compound; symmetry; case; method; result
In₂Mg₂O₅; C2/m, #12; -; SevenNet-l3i5+D3(BJ) (machine-learned potential); lowest optical phonon at the zone centre (negative if imaginary) 76.07 cm⁻¹
B2 MoW; -; +1.5% biaxial strain parallel to (001); GGA-PBE; lowest optical phonon at the zone centre (negative if imaginary) 172.3 cm⁻¹
MoSeTe; -; atomically thin sheet, +1.5% in-plane uniaxial strain perpendicular to the shortest lattice vector, other dimensions fixed; Stillinger-Weber (force field); lowest optical phonon at the zone centre (negative if imaginary) 136.4 cm⁻¹
wurtzite BN; -; +2.4% biaxial strain parallel to (0001); non-SCC DFTB (tight binding); lowest optical phonon at the zone centre (negative if imaginary) 455.9 cm⁻¹
Ba₂O₆SnZr; Fm-3m, #225; -; MACE-MPA-0 (machine-learned potential); lowest optical phonon at the zone centre (negative if imaginary) 41.73 cm⁻¹
h-BaO₃Ti; -; -; PET-OMat-S (machine-learned potential); lowest optical phonon at the zone centre (negative if imaginary) -175.8 cm⁻¹
Na2TeO4; Fddd; -; GGA-PBE; "lowest optical phonon at the zone centre (negative if imaginary) 47.66 cm⁻¹; mean electronic relative permittivity 2.741; long-wavelength refractive index (mean over directions) 1.656"
MgGeN2; P3m1; -0.5% biaxial strain in the (0001) plane; GGA-PBEsol; lowest optical phonon at the zone centre (negative if imaginary) 152.7 cm⁻¹
InN₂Sc; R3m, #160; -; LDA; lowest optical phonon at the zone centre (negative if imaginary) 107.0 cm⁻¹
Al₄As₃Sb; R3m, #160; -1% biaxial strain parallel to (0001); GGA-PBE; lowest optical phonon at the zone centre (negative if imaginary) 47.65 cm⁻¹
BeZnSe2; P3m1; -; GGA-PBEsol; "lowest optical phonon at the zone centre (negative if imaginary) 71.45 cm⁻¹; mean electronic relative permittivity 6.604; long-wavelength refractive index (mean over directions) 2.570; birefringence (extraordinary less ordinary index) 0.067"
osbornite (NTi); -; uniaxial strain ∥ [110]: +1.5%, transverse dimensions constant; MEAM (force field); lowest optical phonon at the zone centre (negative if imaginary) 450.9 cm⁻¹
wurtzite HgTe; -; +1.5% biaxial strain parallel to (11-20), zero out-of-plane strain; GGA-PBEsol; lowest optical phonon at the zone centre (negative if imaginary) 19.81 cm⁻¹
CdScGaC2; P-4m2; on the lattice of MgScGaC2; GGA-PBEsol; lowest optical phonon at the zone centre (negative if imaginary) -81.12 cm⁻¹
3C-CSi; -; +1% biaxial strain parallel to (111), zero out-of-plane strain; PET-OMat-S (machine-learned potential); lowest optical phonon at the zone centre (negative if imaginary) 755.5 cm⁻¹
BrClLi₂; P3m1, #156; +2% biaxial strain parallel to (0001), zero out-of-plane strain; r²SCAN; "lowest optical phonon at the zone centre (negative if imaginary) 63.56 cm⁻¹; mean electronic relative permittivity 2.492"
rock-salt CNb; Fm-3m, #225; -4.5% biaxial strain parallel to (111), zero out-of-plane strain; GGA-PBEsol; lowest optical phonon at the zone centre (negative if imaginary) 638.5 cm⁻¹
KLaO₆Ti₂; Amm2, #38; +1% biaxial strain parallel to (001); GGA-PBEsol; lowest optical phonon at the zone centre (negative if imaginary) -54.24 cm⁻¹
Ga₃In₂P₅; R3m, #160; -; GGA-PBEsol; lowest optical phonon at the zone centre (negative if imaginary) 42.97 cm⁻¹
CuOSY; Pmm2, #25; +2.4% biaxial strain parallel to (001), zero out-of-plane strain; GGA-PBEsol; lowest optical phonon at the zone centre (negative if imaginary) 85.79 cm⁻¹
Ge₂PbSi; P-4m2, #115; -; GGA-PBEsol; lowest optical phonon at the zone centre (negative if imaginary) 50.01 cm⁻¹
NaO; P4₂/mmc, #131; -; GGA-PBEsol; lowest optical phonon at the zone centre (negative if imaginary) -792.1 cm⁻¹
Cl₂Zn; R-3m, #166; -; LDA; lowest optical phonon at the zone centre (negative if imaginary) 135.2 cm⁻¹
CaScFe4; F-43m; -; MACE-MPA-0 (machine-learned potential); lowest optical phonon at the zone centre (negative if imaginary) 145.2 cm⁻¹